First-principles data

Task: estimate the DFT-r2SCAN result for ZrAgIn in P63/mmc.
Answer: electrons per atom (filled shells, In 5p) 2.6 and band centre from the Fermi level (filled shells, In 5p) -2.58 eV

Task: estimate the DFT-r2SCAN result for IrPt7 in Fm-3m.
Answer: electrons per atom (filled shells, Ir 5d) 7.9, band centre from the Fermi level (filled shells, Ir 5d) -3.06 eV, electrons per atom (filled shells, Pt 5d) 8.9 and band centre from the Fermi level (filled shells, Pt 5d) -3.58 eV

Q: What does DFT-r2SCAN give for Pt9Cu2Zn in P4/mmm?
A: The electrons per atom (filled shells, Pt 5d) is 9.0, the band centre from the Fermi level (filled shells, Pt 5d) is -3.44 eV, the electrons per atom (filled shells, Cu 3d) is 9.7, the band centre from the Fermi level (filled shells, Cu 3d) is -2.37 eV, the electrons per atom (filled shells, Zn 3d) is 10 and the band centre from the Fermi level (filled shells, Zn 3d) is -7.29 eV.

Task: estimate the DFT-r2SCAN result for ScFe4Al8 in I4/mmm.
Answer: electrons per atom (filled shells, Sc 3d) 2.0, band centre from the Fermi level (filled shells, Sc 3d) -1.94 eV, electrons per atom (filled shells, Fe 3d) 6.9, band centre from the Fermi level (filled shells, Fe 3d) -2.30 eV, electrons per atom (filled shells, Al 3p) 2.3 and band centre from the Fermi level (filled shells, Al 3p) -3.89 eV